Task: estimate the r²SCAN result for an O atom (bonded to 1 In, 1 Ga and 1 Zn; 3.23 Å from the defect) at an O vacancy (charge 0; the missing O was bonded to 1 In and 2 Zn; nearest metals Zn at 1.7 Å, Zn at 1.8 Å, In at 1.8 Å, In at 3.2 Å and Ga at 3.5 Å) in amorphous 3:1:2 indium-gallium-zinc oxide (remark: not checked against measurements; a learned potential made the glass; with the core hole its sign may differ).
Answer: initial-state O 1s binding-energy shift (relative to its element's mean in the defect-free film) -0.25 eV and initial-state O 1s binding-energy shift (relative to the same atom without the defect) -0.02 eV

Task: estimate the RPBE ΔSCF on r2SCAN+rVV10 geometries result for an F atom (bonded to 2 Al of the surface; one of 2 alike) of reacted ClF3 (split into Cl (on Al) and 3 × F (on Al)) on clean Al(111) (coverage 0.91 per nm²) (remark: its lab check passed, but had no case like this; other products may be lower).
Answer: core-level F 1s binding energy (from the Fermi level, calibrated to one measured line) 685.47 eV

Task: estimate the r2SCAN ΔSCF on r2SCAN+rVV10 geometries result for a surface O atom (bonded to Mo of the adsorbate; 4.5 Å above the adsorbate-free surface's top heavy atom) beside reacted MoF6 (split into F5MoO (with O from the slab, on Zn) and F (on Zn)) on clean wurtzite ZnO(10-10) (coverage 0.75 per nm²) (remark: its lab check passed, but had no case like this; other products may be lower).
Answer: initial-state part of the O 1s shift (relative to the substrate's own line) 1.34 eV

Task: estimate the r2SCAN+rVV10//rev-vdW-DF2 result for formation of cyclo[CH2CH2CH2CH2CH]* and H* from cyclo[CH2CH2CH2CH2CH2]* on the RuAl(110) facet with Al/Ru termination (remark: not checked against measurements; the slab's lower magnetic state isn't used).
Answer: reaction energy (each species adsorbed separately) -0.40 eV

Q: What does r2SCAN+rVV10//rev-vdW-DF2 give for the loss of one H atom from adsorbed CH3CH(CH3)OH to the Rh(111) surface, leaving CH3C(CH3)OH* and H*, at a fluorine precoverage of 9.9 atoms per nm² (1.01 nm² cell) (remark: the same calculation in rev-vdW-DF2 missed its lab check on clean surfaces' barriers; the barrier may be too high, as the path starts above the reactants' lowest state; any barrier to entering the layer is left out; only an estimate, as no saddle converged; the slab's lower magnetic state isn't used)?
A: The energy of the transition state relative to the gas-phase reactant is -0.74 eV.

Q: What does r2SCAN+rVV10 give for the band of the bend of CH bonded to two C and two Ru (mixed with the bend of CH bonded to two C and Ru; the highest in wavenumber of 3 such; one mode per cell) at the reacting site after the step RuCp2 → C10H9Ru* + H* (RuCp2 dissociates at a C-H bond of a ring) on clean Ru(0001) (1.0 nm² cell) (remark: such values missed their lab check in r2SCAN+rVV10; the product may have lower forms)?
A: The harmonic wavenumber is 1250 cm-1 and the harmonic wavenumber with D in place of H is 1076 cm-1.

Task: estimate the LDA result for wurtzite ZnO with Be on 8.33% of the cation sites ((0001) film at +3% biaxial strain, one quasi-random Zn44Be4O48 cell, single domain) (remark: not checked against measurements).
Answer: piezoelectric constant e33 1.76 C/m², piezoelectric constant e31 -0.43 C/m², piezoelectric constant e15 -0.40 C/m² and piezoelectric constant e31,f of a clamped film -1.46 C/m²

Q: What does LAK on r2SCAN geometries give for a Ga atom (neighbours O at 1.81, 1.87, 1.88 and 1.93 Å; nearest metal Ga at 2.99 Å; 4.33 Å from the defect) at an O vacancy holding one H (charge 0; as H on metal; the missing O was bonded to 3 Ga; nearest metals Ga at 1.5 Å, Ga at 1.7 Å, Ga at 2.7 Å, Ga at 2.8 Å and Ga at 3.4 Å) in amorphous-phase Ga2O3 (remark: not checked against measurements; a learned potential made the glass; the isotropic part lacks core polarization; this form is never the stable one in HSE06)?
A: The isotropic ⁶⁹Ga hyperfine coupling is 86.0 MHz, the principal ⁶⁹Ga hyperfine value (smallest in size) is 82.0 MHz, the principal ⁶⁹Ga hyperfine value (middle in size) is 82.0 MHz and the principal ⁶⁹Ga hyperfine value (largest in size) is 92.0 MHz.

Q: What does r²SCAN give for an O atom (bonded to 3 Ga; 2.97 Å from the defect) at an O vacancy (charge +2; the missing O was bonded to 2 Ga and 1 Zn; nearest metals Ga at 2.5 Å, Zn at 2.7 Å, Ga at 2.7 Å, Ga at 2.9 Å and Ga at 3.1 Å) in amorphous 1:2:1 indium-gallium-zinc oxide (remark: not checked against measurements; a learned potential made the glass; without the cell's charged background, about 0.2 eV higher per unit of positive charge; with the core hole its sign may differ)?
A: The initial-state O 1s binding-energy shift (relative to its element's mean in the defect-free film) is 0.62 eV and the initial-state O 1s binding-energy shift (relative to the same atom without the defect) is 0.35 eV.

Q: What does r2SCAN on r2SCAN+rVV10 geometries give for a C atom (in C2H4; bonded to 2 H and C, and to 3 W of the surface) of the adsorbed product of the step Et* → CH2=CH2* + H* (earlier: Et is adsorbed alone) on bare W(110) (coverage 0.88 per nm²) (remark: the product may have lower forms)?
A: The Bader charge of C (ground state) is -0.53 e, the Bader charge of C (with the core hole, counting its charge) is -1.23 e and the adsorbate's gain of Bader electrons with the core hole (which overstates the charge transfer) is 0.71.

Q: What does r²SCAN give for an added Fe atom in a-SiN:H (H content 20 at.%) (charge 0, mean over cells' lowest sites) (remark: not checked against measurements; the glass is a bond-switching model; the glass settled further in some cells; the guest binds to a flaw of the glass in some cells)?
A: The solution energy (against bulk Fe) is 1.40 eV and the solution energy (against a free Fe atom) is -3.22 eV.

Task: estimate the HSE06-D3(BJ)//r2SCAN+rVV10 result for the reaction Si2H6(g) → SiH3* + SiH3* (dissociative adsorption) at two atoms of one trimer (bare As and bare As) on clean InAs(111)B-(2×2) surface (1.92 nm² cell) (remark: r2SCAN+rVV10 missed its lab check on barriers).
Answer: activation barrier (from the adsorbed state) 1.98 eV, transition-state energy (relative to the separated reactants) 1.33 eV, reverse barrier 2.21 eV and overall barrier (largest rise from any state to a later one) 1.98 eV

Q: What does r2SCAN with semicore states give for an O atom (bonded to 2 Ga and 1 Zn at 1.83 to 2.07 Å) in Ga-Zn-O in the amorphous phase (Ga:Zn at. ratio 5:1) (defect-free, quenched sample 3) (remark: such values missed their lab check; a learned potential made the glass)?
A: The quadrupole coupling C_Q of ¹⁷O is 4.75 MHz.

Q: What does ωB97M-V/SMD//B3LYP-D4 give for the reaction of HF with SiF(OH)2(GeH3) in water to give SiF2(OH)2 and GeH4 (undissociated molecules at 1 mol/L in pure water, no explicit solvent) (remark: checked against only a few measurements; the continuum hydrates HF too weakly)?
A: The Gibbs energy of reaction at 25 °C is -138.5 kJ/mol and the electronic energy of reaction is -130.8 kJ/mol.

Q: What does ωB97M-V//r2SCAN+rVV10 give for the reaction H2O(g) → OH* + H* (dissociative adsorption; OH goes to the Ga atom and H to the As atom) at two bonded surface atoms (bare Ga and bare As) on (2×2) reconstruction of clean GaAs(111)A (1.66 nm² cell) (remark: not checked against measurements)?
A: The adsorption energy before reaction (negative if bound) is -0.51 eV and the reaction energy (from the separated reactants to the product) is -0.19 eV.

Task: estimate the DD-r2SCAN result for C incorporated on the O sublattice (CO) in hexagonal lanthanum oxide in #164 (net spin 0 μB at charge +6 and 1 μB at charge +5, in a metastable form at charge +5) (remark: it has rearranged away from the named sites; one charge is never the lowest (negative U); an unsure charge correction; one vibration describes it poorly; from an extrapolated curve; such barriers missed their lab check, and real ones can be far lower).
Answer: classical capture barrier from the configuration-coordinate curves (electron capture at charge +6) 0.69 eV

Task: estimate the HSE06 on r2SCAN geometries result for GaP (F-43m) with S on 6.25% of the P sites (1.5×10²¹ cm⁻³) (periodic array of neutral dopants, at the undoped r2SCAN lattice, no spin-orbit coupling) (remark: not checked against measurements).
Answer: energy of the conduction valley at L relative to the band edge (undoped host) 0.238 eV, change on doping in the energy of the conduction valley at L relative to the band edge 0.032 eV, energy of the conduction valley at Γ relative to the band edge (undoped host) 0.505 eV and change on doping in the energy of the conduction valley at Γ relative to the band edge -0.076 eV

Q: What does r2SCAN ΔSCF on r2SCAN+rVV10 geometries give for a Si atom (in Cl3Si; bonded to 3 Cl, and to 3 Pd of the surface) of reacted SiHCl3 (split into Cl3Si (on Pd) and H (on Pd)) on clean Pd(111) (coverage 0.95 per nm²) (remark: not checked against measurements; other products may be lower)?
A: The core-level Si 2p3/2 binding-energy shift (relative to Si bonded to H and 3 Cl in gaseous SiHCl3, after adding the adsorbate-free surface's work function) is -3.20 eV, the initial-state part of the Si 2p3/2 shift (relative to Si bonded to H and 3 Cl in gaseous SiHCl3, after adding the adsorbate-free surface's work function) is -0.08 eV and the final-state (screening) part of the Si 2p3/2 shift (relative to Si bonded to H and 3 Cl in gaseous SiHCl3, after adding the adsorbate-free surface's work function) is -3.12 eV.

Q: What does HSE06 give for Zn on Al's site next to interstitial H in alpha-Al2O3 in R-3c (charge +2, spin 1, about C1 symmetry, nucleus: O with 4 Al at 1.88 to 2.03 Å, 4.46 Å from the atom with the most spin)?
A: The isotropic ¹⁷O hyperfine coupling a is -12.5 MHz, the axial ¹⁷O hyperfine coupling b (A∥ = a + 2b) is -14.4 MHz, the quadrupole coupling eQVzz/h of ¹⁷O is -1.24 MHz, the field-gradient asymmetry η is 0.82, the net spin on the atom (in its Voronoi cell) is 0.167 electrons and the net s spin on the atom (in its PAW sphere) is 0.004 electrons.

Task: estimate the PBE0-D3(BJ)/SMD//B3LYP-D4 result for the aqueous cleavage of the Al-O bond of [Al(OH)3-OSi(OH)3]⁻ (a cluster model of a silicate of Al) by HCl (3 further explicit waters, etchant at 1 mol/L, its parts already together, a path on which the metal first binds the new group) (remark: this method missed its lab check; includes the metal's uptake of water; the metal may hold too few waters; forms with a further bridge, which can be much lower, were left out).
Answer: Gibbs energy of the first transition state relative to the separated reactants (Al-Cl forms and H transfer, 25 °C) 10.3 kJ/mol

Q: What does PBEsol on HSE06 geometries give for Sc incorporated on the Hf sublattice (ScHf) in zircon-type hafnium silicate (charge 0, spin 1/2, about C1 symmetry) (remark: a lower, rearranged state exists)?
A: The net spin on all the Hf atoms is -0.02 electrons, the net spin on all the O atoms is 1.03 electrons, the net spin on all the Sc atoms is 0.00 electrons and the net spin on all the Si atoms is -0.01 electrons.

Task: estimate the HISS result for Hf_Zn defect near the interface between amorphous HfO2 and the amorphous InGaZn4O7 beneath it (0.2 Å into the amorphous HfO2 from interface 1, at a site bonded to 4 O) (remark: one site in one model; shallow levels aren't counted).
Answer: stable charge across the gap of amorphous InGaZn4O7 2 e

Q: What does r2SCAN+rVV10 give for the reaction SiH2Cl2(g) + H* → SiH2Cl* + HCl(g) (exchange with a surface group; the molecule's Si atom gives one of its own H atoms to the leaving group, and takes the surface's) at a surface Sn atom next to Ge on Ge(001)-2x1:H (2.56 nm² cell) (remark: not checked against measurements)?
A: The activation barrier (from the adsorbed state) is 1.54 eV, the transition-state energy (relative to the separated reactants) is 1.27 eV, the reverse barrier (from an intermediate) is 1.39 eV and the overall barrier (largest rise from any state to a later one, desorption included) is 1.54 eV.

Task: estimate the r2SCAN+rVV10//rev-vdW-DF2 result for the MoSi2(110) surface step PH3(a) → PH2(a) + H(a) (tetragonal phase, Mo/Si-terminated) (remark: not checked against measurements).
Answer: reaction energy (each species adsorbed separately) 0.13 eV

Q: What does r²SCAN give for an O atom (neighbours Ga at 1.83 Å (which has 4 O), In at 2.06 Å (5 O), In at 2.15 Å (5 O)) in In-Ga-O in the amorphous phase (In:Ga at. ratio 1:2) (defect-free, quenched sample 5) (remark: not checked against measurements; a learned potential made the glass)?
A: The initial-state O 1s binding-energy shift (relative to its element's mean in the defect-free film) is 0.24 eV.

Task: estimate the LDA result for Ba-site-substituted BaTiO3 in the perovskite structure (7 Ca per 8 f.u.) (one quasi-random cell, stress-free, space group Pm, pseudocubic axes a ≤ b ≤ c) (remark: not checked against measurements; the perovskite cell's tilts and polarity may come from its cation order).
Answer: largest deviation of a cell angle from 90° 0.1 degrees

Q: What does r²SCAN give for a Ga atom (bonded to 4 O; 3.78 Å from the defect) at an O vacancy with one H 3.5 Å away (charge -1; as H on metal; the missing O was bonded to 2 Ga and 1 Zn; the metals nearest to the vacant site are Ga at 1.3 Å, Ga at 1.8 Å, Zn at 2.1 Å, Ga at 3.2 Å and Ga at 3.5 Å) in amorphous Ga-Zn oxide (Ga:Zn = 2:1) (remark: such values missed their lab check; a learned potential made the glass; metals trap two of the electrons; the sign means little, as η is near 1)?
A: The quadrupole coupling C_Q of ⁷¹Ga is -14.2 MHz and the field-gradient asymmetry η is 0.90.

Q: What does r2SCAN+rVV10//rev-vdW-DF2 give for the reaction CH3CH2I* → CH2CH2I* + H* on Mo(110) precovered with 10.7 O per nm² (1.12 nm² cell) (remark: the same calculation in rev-vdW-DF2 missed its lab check on clean surfaces' barriers; the layer rearranges into a higher form than its reference, and a lower one may exist; the layer rearranges into a lower form than its reference; the layer has a lower arrangement that the search missed; the barrier may be too high, as the path starts above the reactants' lowest state; further bonds break past the saddle)?
A: The reverse activation barrier from the separately adsorbed products is 0.93 eV.

Q: What does r2SCAN on HSE06 geometries give for Sc incorporated on the Ga sublattice complexed with Fe incorporated on the Ga sublattice (ScGa–FeGa) in α-gallium nitride (charge +1, spin 2, about C1 symmetry, nucleus: N with 1 Fe at 1.94 Å and 3 Ga at 1.96 to 1.97 Å, 1.94 Å from the atom with the most spin, mean of 2 alike)?
A: The quadrupole coupling eQVzz/h of ¹⁴N is -0.81 MHz and the net spin on the atom (in its Voronoi cell) is 0.178 electrons.

Q: What does r²SCAN give for F_i migration in Ta4N3 in #139 (on the way F takes a site of N and pushes that atom out) (remark: not checked against measurements)?
A: The migration barrier for diffusion in three dimensions (without zero-point energy) is 2.51 eV and the migration barrier for diffusion in three dimensions (with zero-point energy) is 2.51 eV.

Q: What does PBEsol give for (Be_Zn)_1 in wurtzite ZnO, 16-f.u. cell (stress-free) (remark: not checked against measurements; the wurtzite cell's phonons weren't tested)?
A: The energy relative to the rock-salt phase is -277.0 meV per formula unit.

Task: estimate the r²SCAN result for an O atom (bonded to 1 In, 1 Ga and 1 Zn; 2.97 Å from the defect) at an O vacancy holding one H (charge -1; as H on metal; the missing O was bonded to 4 In; nearest metals In at 2.2 Å, In at 2.3 Å, In at 2.5 Å, In at 2.6 Å and Ga at 3.5 Å) in amorphous 3:1:1 indium-gallium-zinc oxide (remark: such values missed their lab check; a learned potential made the glass; it may ionize in a larger cell; metals trap two of the electrons, and in HSE06 such forms are almost never as stable as charge +1).
Answer: quadrupole coupling C_Q of ¹⁷O 6.11 MHz and field-gradient asymmetry η 0.20